Computed values

a single Ru adatom on W(110) with Zn in a quarter of its top layer by DFT (PBEsol) (remark: not checked against measurements; the added element's arrangement is assumed) -> E_a for hopping along the fast-diffusion direction 1.491 eV